compound, space group, system, theory, remark, result
(100)-oriented orthorhombic C3NbSi2 surface, Imm2, 9.4 Å slab, hybrid DFT (HSE06), -, vacuum work function 4.12 eV
(101)-oriented tetragonal La2PdRh2 surface, P4/mbm, 12.0 Å slab, hybrid DFT (HSE06), doubtful: it includes the strain energy of another functional's geometry, surface energy σ 0.94 J/m²
NaCl-type indium(II) selenide, -, -, r2SCAN-L, -, electronic DOS in a window of about ±0.4 eV centered on the Fermi energy 0.443 states/eV per atom
CuIn3, P21/m, -, r2SCAN+D4, -, electronic DOS in a window of about ±0.2 eV centered on the Fermi energy 0.348 states/eV per atom
orthorhombic Al2Mo, Cmcm, -, hybrid DFT (HSE06), -, electronic DOS in a window of about ±0.2 eV centered on the Fermi energy 0.180 states/eV per atom
(010)-oriented orthorhombic RuSiTa surface, Pnma, 7.7 Å slab, BEEF-vdW, doubtful: it includes the strain energy of another functional's geometry, surface energy σ 2.93 J/m²
(100)-oriented tetragonal GeOSc surface, P4/nmm, 7.4 Å slab, WC, -, electronic DOS in a window of about ±0.2 eV centered on the Fermi energy 0.335 states/eV per atom
(110)-oriented tetragonal Nb2TaW3 surface, P4/mmm, 9.1 Å slab, vdW-DF-cx, -, vacuum work function 4.80 eV
triclinic Cd5Hg2S8Zn, P1, "neutral native Cd interstitial (Cd(i)), 32-atom supercell, referenced to the pure elements", vdW-DF-cx, doubtful: it includes the strain energy of another functional's geometry, E_form 0.91 eV
monoclinic BiCdClS2, C2/m, "neutral Bi-on-Cd antisite defect (Bi(Cd)) (next to 6 S), 30-site supercell", DFT (r2SCAN), -, mean outward relaxation of the nearest neighbours around the defect 0.087 Å; maximum displacement of a host atom from its unrelaxed position 0.143 Å
GeS2, I-42d, "Ir substituting for Ge, 1 in 10", DFT (r2SCAN), -, cell spin magnetic moment 1 μ_B; largest single-site spin moment (m_max) 0.410 μ_B
alpha-quartz silicon(IV) oxide, P3_221, "substitutional Re impurity at the Si site (Re(Si)), 1 in every 9 substituted", hybrid DFT (HSE06), -, cell length c 5.697 Å; average nearest-neighbor distance at the 4-coordinate dopant site 1.870 Å; ΔV_atom/V_atom 4.745 %